Calculations on a neutral Ti vacancy (site 5 of 5) in Ti4Ir3 in P-1 (28-atom cell) with r²SCAN yield a mean outward NN displacement Δr around the defect of -0.023 Å and a largest displacement magnitude among host-lattice atoms of 0.215 Å.